DFT results

B11Li6O22Rb5 [C2, no. 5]; vdW-DF2; formation energy from the elements -2.6 eV per atom
La3Si2 [P4/mbm, no. 127]; PBE; formation energy from the elements -0.6 eV per atom
B4Cr3 [Immm, no. 71]; revPBE+D3; formation energy from the elements -0.5 eV per atom; vs measured: formation enthalpy = -281.2 kJ/mol (orthorhombic, 298 K)
I3Zr [Pmmn, no. 59]; HSEsol; formation energy from the elements -1.1 eV per atom; vs measured: I3Zr (phase not stated): formation enthalpy = -397.48 kJ/mol (298 K)
rock-salt EuTe [Fm-3m]; HSE06+D3; formation energy from the elements -2.0 eV per atom; vs measured: formation enthalpy = -389.9 kJ/mol (rock-salt, 298 K)
Tl3TaS4 [I-43m]; rev-vdW-DF2; formation energy from the elements -0.7 eV per atom
β-MgMoO4 [C2/m, no. 12]; RPBE; formation energy from the elements -2.2 eV per atom; vs measured: formation enthalpy = -1400.8 kJ/mol, or -2.4197 eV/atom (298 K)
theta-CuAl2 [I4/mcm]; vdW-DF3-opt2; formation energy from the elements -0.2 eV per atom; vs measured: formation enthalpy = -9.75 kcal/mol (298 K)